Simulation summary

crystal & symmetry & system & method & remark & result \\
\hline
γ-InSe (R3m) doped with Zn on 2% of the In sites (3.4×10²⁰ cm⁻³) & - & bulk layered crystal, periodic array of neutral dopants, site beside 3 Se and 1 In (in its layer's lower half, along z), at the undoped r2SCAN+rVV10 lattice, site symmetry 3m & r²SCAN+rVV10 & not checked against measurements; another form is close in energy, and other methods may prefer it & ⟨dNN⟩ around Zn 2.518 Å; minimum nearest-neighbor bond length d_min of Zn 2.477 Å; maximum nearest-neighbour distance of Zn 2.643 Å; deviation of the zinc position from the ideal site 0.15 Å; average nearest-neighbor distance of the replaced atom in the undoped crystal 2.680 Å; mean normal strain (εxx + εyy + εzz)/3 on freeing the cell -0.233 % \\
ordered Hf₀.₅Zr₀.₅O₂ & Pc, no. 7 & vacancy–tungsten complex (Va(O)–W(Hf)), polar orthorhombic phase, Hf and Zr in alternate (001) planes, charge +3, spin 1/2, on the O site with 2 Hf and 2 Zr at a mean 2.19 Å, about C1 symmetry, nucleus: Zr with 7 O at 2.03 to 2.32 Å, 3.4 Å from the atom with the most spin & DD-PBE0 on HSE06 geometries & - & site spin magnetisation (Voronoi-cell integration) 0.010 electrons \\
polar orthorhombic HfO₂ (space group 29) with cation-site Sc at 12.5% and compensating O vacancies on 3.12% of the O sublattice & - & uniform cation-plane-crossing switching path through Pbcm (oxygen crosses), (111) film, ε_biax = +2%, one quasirandom Hf₂₈Sc₄O₆₂ cell & HSE06 on r²SCAN+rVV10 geometries & not checked against measurements & polarization switching barrier 178.9 meV per formula unit \\
ferroelectric Pca2_1 Hf₀.₅Zr₀.₅O₂(001) film sandwiched between W(110) electrodes under short-circuit conditions & - & 8 cation planes thick, ordered alloy, bcc W strained to fit the film, single domain, polarization counted from cubic fluorite, with Ga in place of all the outermost cations and 1/2 O removed for each outermost cation at its top interface & r²SCAN+rVV10 & not checked against measurements; an interface reacted; such voltages were far off in lab checks, mostly with the wrong sign & built-in potential difference at zero D field (electron SBH, top minus bottom) 0.64 V \\
diffusion of the Cu self-interstitial along the coincidence interface of Al-terminated θ-CuAl2(001) with Ta-terminated WC-type TaN(0001) & - & coincidence-site match of 3:15 surface cells, θ = 15°, TaN strain 0.1%, -3.7% & PBEsol & the same calculation in r2SCAN missed its lab check; an idealized interface & segregation energy referenced to the identical defect in bulk CuAl₂ (negative values favor segregation) -1.48 eV \\
V_O near the interface of amorphous SiO₂ deposited on monolayer MoS₂ & - & 3.2 Å into the amorphous SiO2 from interface 1, total charge 0, reaction: Si-Si + H2O → Si-OH + H-Si & r²SCAN+rVV10 + transition-state theory with a kT/h prefactor & one path at one site in one model; an end point may not be fully relaxed; may include a change elsewhere in the stack; the reactants have a lower arrangement; not checked against measurements & log10 kf (kf in s⁻¹, ZPE-corrected) at 125 °C 0.4; log10 kf (kf in s⁻¹, ZPE-corrected) at 400 °C 5.8 \\
near-interface Ga dangling bond (N3 backbonds) + SH, Si₃N₄ on polar GaN & - & distance from interface 1 0.6 Å, within GaN, (0001) Ga-face in contact with Si₃N₄ & r2SCAN & one site in one model; the site was built around H, so may be tight; a lower structure may be missing; the passivant also bonds to other atoms; a nearby site is lower; a lower state of another sort isn't counted; the defect moves or rebonds away from this site; its depth differs with its charge; not checked against measurements & passivation reaction energy (negative if exothermic) exchanging atoms with orthorhombic S8 and H2 molecules (Fermi level at mid-gap of GaN) -0.31 eV; passivation energy E_pass (H₂S in, 1/2 H₂ out, negative = exothermic) at midgap Fermi level of GaN -0.03 eV \\
amorphous SiO₂ with 4.1 OH/nm² & - & reaction O-H* + BCl3 → O-BCl2* + HCl (first ligand exchange), cell cross-section 1.45 nm² parallel to the surface & ωB97M-V//r²SCAN+rVV10 & r2SCAN+rVV10 missed its lab check on barriers; one patch of a glass that a learned potential made & reverse reaction barrier, largest minimum-to-saddle-point rise 0.44 eV \\
O vacancy in TiN(001)/m-ZrO₂(010)/TiN(001) & - & monoclinic ZrO₂ region, 9.9 Å away from the last atomic plane of the electrode at interface 2, bonded to 3×Zr, 9.2×10¹³ cm⁻² & r2SCAN & one site in one model; not checked against measurements & scavenging energy to move this site's O into the electrode (negative if favourable) (on an inner site of the electrode's N in its middle plane, which is pushed towards the interface or into it) 7.98 eV \\
hydroxylated α-Al₂O₃(0001) (15.3 bridging OH/nm²) & - & band of the bend of OH bonded to two Al (the 3rd highest in wavenumber of 3 such; 2 modes per cell) at the reacting site after the step Ru(dmbd)(CO)3 → Ru(dmbd)(CO)2* + CO (dmbd = 2,3-dimethylbutadiene), cell covering 1.4 square nanometres & rev-vdW-DF2 & such values missed their lab check in r2SCAN+rVV10; the product may have lower forms; less sure, as it couples to atoms that were held & intensity-weighted ⟨ν̃_harm⟩ 759 cm⁻¹ \\
F penetration into Ru(0001) & - & the most weakly bound atom of an adsorbed layer of 5.2 F atoms/nm² (3 per cell), with the others left on the surface, from its most stable site on the surface to that 2.15 to 4.3 Å deep & BEEF-vdW + harmonic transition-state theory on rescaled rev-vdW-DF2 geometries and vibrations & not checked against measurements; the saddle leads to a state with a displaced host atom; the saddle leads to a state with another adatom moved & log₁₀ rate constant (s⁻¹) at 200 °C -68.6; log₁₀ rate constant (s⁻¹) at 300 °C -54.7; log₁₀ rate constant (s⁻¹) at 400 °C -44.8 \\
3C-SiC & F-43m & B on Si's site next to C on Si's site, 3C polytype, charge +1, Cs symmetry, local vibrational mode: the highest of 6, mainly a stretch of C-C & r2SCAN & the structure may be metastable in r2SCAN & harmonic frequency 1056 cm⁻¹; vibrational frequency in the harmonic approximation with the defect's C labelled as ¹³C rather than ¹²C 1035 cm⁻¹; harmonic vibrational frequency with carbon-13 substituted for carbon-12 at a neighboring site 1.50 Å from the defect's carbon atom 1040 cm⁻¹ \\
rearranged amorphous Si₃N₄ with F and NH & - & one impact of a neutral 35 eV Ar atom, incident along the surface normal, impact point 0.1 Å from the centre of the widest gap among the topmost atoms, path 0.24 Å from H at 1.7 Å below the top and 0.37 Å from N at 2.5 Å below the top, substrate at 0 K, depths relative to the highest host atom, positive downward & r²SCAN molecular dynamics & one trajectory, not a mean; a learned potential made the glass & kinetic energy (KE) of the bombarding particle after 32.4 fs 6.24 eV; kinetic energy (KE) of the bombarding particle after 44.7 fs 5.02 eV; kinetic energy (KE) of the bombarding particle after 80.7 fs 0.96 eV; kinetic energy (KE) of the bombarding particle after 142.8 fs 2.43 eV; kinetic energy (KE) of the bombarding particle after 193.9 fs 2.98 eV; kinetic energy (KE) of the bombarding particle after 227.1 fs 3.02 eV \\
Ti₃SiC₂ & P6₃/mmc, no. 194 & palladium-on-carbon substitution (Pd(C)) & PBEsol on r²SCAN geometries & not checked against measurements & solution energy of Pd relative to bulk Pd and diamond 5.17 eV \\
the reaction AlH(CH3)2* → AlH(CH3)* + CH3* on Al-terminated RuAl(100) precovered with 2.5 Me-amd per nm² & - & 1.61 nm² cell, Me-amd: N,N'-dimethylacetamidinate & r²SCAN+rVV10//rev-vdW-DF2 & the same calculation in rev-vdW-DF2 missed its lab check on clean surfaces' barriers & energy barrier for the surface reaction from the adsorbed initial state 1.18 eV; Ea,rev (from separately adsorbed products) 0.99 eV; apparent activation energy relative to the gas-phase reactant -0.84 eV \\
Cu & Fm3̄m, no. 225 & (111) cleavage through a layer of substitutional Sn on Cu sites, Sn coverage 9.04 atoms nm⁻² or 1 per 2 primitive 1×1 cells, no net cell charge, cleavage through a 2.06 Å interlayer gap, Sn on the relaxed free surface after separation & r2SCAN & - & workfunction (of the face with Sn) 3.87 eV \\
single Ta atom adsorbed on clean WC(0001) with W as the outermost layer & - & - & transition-state theory on rev-vdW-DF2 with r²SCAN+rVV10's prefactor & the same calculation in r2SCAN+rVV10 missed its lab check on barriers & surface-diffusion hop rate per path, lowest-barrier direction, 25 °C 570000 s⁻¹; surface-diffusion hop rate per path, lowest-barrier direction, 100 °C 1.2e+07 s⁻¹; surface-diffusion hop rate per path, lowest-barrier direction, 250 °C 3.9e+08 s⁻¹; surface-diffusion hop rate per path, lowest-barrier direction, 400 °C 2.7e+09 s⁻¹ \\
wurtzite AlN & P6₃mc, no. 186 & interstitial nitrogen (Nᵢ), net spin moment: 0 μB for charge +3, 1 μB for charge +2 & r2SCAN & one charge would lose its carrier to a band; such values missed their lab check & relaxation energy in charge state +3, from the equilibrium geometry of charge state +2 0.73 eV; relaxation energy in charge state +2, from the equilibrium geometry of charge state +3 1.51 eV \\
reaction Ir(MeCp)(cod)* → Ir(MeCp)* + cod* on Ir(211) precovered with 1.1 (MeCp) per nm² & - & 1.82 nm² cell, cod: 1,5-cyclooctadiene & RPBE//rev-vdW-DF2 & an adsorbate's ring lies on the surface, and has nearly left its metal; DFT didn't follow the whole path & energy barrier for the surface reaction from the adsorbed initial state 1.24 eV \\
baddeleyite-type HfO₂ & - & sulfur–lutetium complex (S(O)–Lu(Hf)), charge 0, spin 1/2, on the O site with 3 Hf at a mean 2.08 Å, about C1 symmetry, nucleus: Hf with 6 O at 2.07 to 2.19 Å and 1 S at 2.46 Å, 2.46 Å from the atom with the most spin & DD-PBE0 on HSE06 geometries & this charge is never the stable one & site spin magnetisation (Voronoi-cell integration) -0.001 electrons \\
F-43m ZnTe with [I_Te] = 1.1×10²¹ cm⁻³ (6.25% of Te sites) & - & periodic dopant array, charge state q = 0, cell fixed to the undoped r2SCAN+rVV10 lattice, no SOC & HSE06 on r²SCAN geometries & this method missed its lab check & computed Eg(charged) − Eg(neutral) for the undoped host with as many extra electrons in jellium -0.024 eV \\
amorphous In-Ga-Zn-O (In:Ga:Zn = 10:1:1) & - & O atom (bonded to 3 In and 1 Ga; 3.79 Å from the defect) at an O vacancy with one H 3.1 Å away (charge -1; as H on metal; the missing O was bonded to 4 In; the metals nearest to the vacant site are In at 1.7 Å, In at 1.9 Å, In at 2.2 Å, In at 3.1 Å and In at 3.7 Å) & r2SCAN & such values missed their lab check; a learned potential made the glass; it may ionize in a larger cell; metals trap two of the electrons, and in HSE06 such forms are almost never as stable as charge +1 & oxygen-17 quadrupolar coupling C_Q -2.02 MHz; asymmetry parameter η of the electric field gradient tensor 0.85 \\
Ag-doped monoclinic HfO₂ (P21/c) with Ag on 6.25% of cation sites and charge-compensating vacancies on 4.69% of O sites & - & fully relaxed, single Hf₃₀Ag₂O₆₁ SQS & r²SCAN+rVV10 & - & monoclinic cell angle 99.2 °; average volume per cation 34.41 Å3 \\
clean Au(111) & - & Si atom (in C3H9Si; bonded to 3 C, and to Au of the surface) of the adsorbed product of the step SiMe3(NMe2) → SiMe3* + NMe2*, 0.86 nm⁻² coverage & PBEsol ΔSCF on r²SCAN+rVV10 geometries & not checked against measurements; the real surface's full reconstruction is left out; the product may have lower forms & core-level Si 2p3/2 binding-energy shift (relative to Si bonded to N and 3 C in gaseous SiMe3(NMe2), after adding the adsorbate-free surface's work function) -1.11 eV \\
bixbyite In₂O₃ & - & oxygen–hafnium complex (Oᵢ–Hf(In)), charge 0, spin 1/2, on the In site with 6 O at a mean 2.19 Å, about C1 symmetry, nucleus: In with 6 O at 2.13 to 2.27 Å, 3.11 Å from the atom with the most spin & r²SCAN on HSE06 geometries & this charge is never the stable one & quadrupolar coupling constant CQ of ¹¹⁵In 164 MHz; site spin magnetisation (Voronoi-cell integration) -0.003 electrons \\
(benzene)(1,3-cyclohexadiene)ruthenium adsorbed on bare θ-TaN(0001), ending in Ta & - & 1.12 intact molecules per nm² & r²SCAN+rVV10 & this method missed its lab check; the program warned about an electronic state; partly dissociated, with a bond stretched by over 18%; the surface is metastable, as it has a lower form & E_ads (negative for stable adsorption) -6.42 eV \\
six-coordinated surface site of GaF₃(011̄2) & - & reaction Ga* + 3 F* + 3 Zn(C2H5)2(g) → Ga vacancy + Ga(C2H5)3(g) + 3 ZnF(C2H5)(g) at a top Ga atom (originally bonded to 6 F), simulation cell with a 2.01 nm² cross-section parallel to the surface & rev-vdW-DF2//r²SCAN+rVV10 & r2SCAN+rVV10 missed its lab check on which materials etch & ΔE_rxn per atom removed (overall reaction) 2.81 eV \\
amorphous InGaZnO₄ with 6.9 OH/nm² & - & band of the O-H stretch of OH bonded to Ga (one mode per cell) at the reacting site after the step O-H* + O-ZnEt* → (O)2Zn* + C2H6 (earlier: ZnEt2 binds at O-H and loses Et as C2H6), cell covering 1.2 square nanometres & rev-vdW-DF2 & one small patch, and a learned potential made the glass; the product may have lower forms & average interatomic distance in the bonds that stretch 0.973 Å \\
reaction CH3CH(CH2)CH3* → CH3C(CH2)CH3* + H* on Al-terminated θ-CuAl2(001) precovered with 2.7 (Cp) per nm² & - & 1.83 nm² of surface per periodic cell & optB88-vdW//rev-vdW-DF2 & the same calculation in rev-vdW-DF2 missed its lab check on clean surfaces' barriers; the layer rearranges into a higher form than its reference, and a lower one may exist; it binds differently on the clean surface; the clean surface's cell may differ in width & change in transition-state energy from the clean surface, with both energies relative to the gas 1.09 eV \\
amorphous Ga-Zn oxide (Ga:Zn = 1:1) & - & Zn atom (bonded to 3 O; to 4 O without the defect; 1.84 Å from the defect) at an O vacancy with one H 3.9 Å away (charge -1; as H on metal; the missing O was bonded to 3 Ga; the metals nearest to the vacant site are Ga at 1.3 Å, Ga at 1.5 Å, Zn at 1.8 Å, Zn at 3.2 Å and Zn at 3.3 Å) & LAK on r²SCAN geometries & such values missed their lab check; a learned potential made the glass; metals trap two of the electrons & C_Q(⁶⁷Zn) 23.1 MHz \\
third transition state in the aqueous cleavage of the Si-C bond of SiF3-CH=CH2 (a cluster model of a low-k film, as made or after a plasma) by F⁻ & - & 3 further explicit waters, etchant at 1 mol/L, associative path; at this point: Si-C breaks and H transfer & B3LYP-D4/C-PCM & - & length of the Si–C bond to the leaving group 2.135 Å; magnitude of the imaginary frequency ν‡ 1364 cm⁻¹ \\
gaseous Mn(CO)5 & - & name: pentacarbonylmanganese & G0W0@ωB97X-D3(BJ)//ωB97X-D3(BJ) & not checked against measurements & binding energy of occupied level 7, counted from the highest, with levels of like energy grouped 14.7 eV; binding energy of occupied level 8, counted from the highest, with levels of like energy grouped 14.9 eV; binding energy of occupied level 9, counted from the highest, with levels of like energy grouped 15.8 eV; binding energy of occupied level 10, counted from the highest, with levels of like energy grouped 16.3 eV; binding energy of occupied level 11, counted from the highest, with levels of like energy grouped 16.6 eV; binding energy of occupied level 12, counted from the highest, with levels of like energy grouped 17.1 eV \\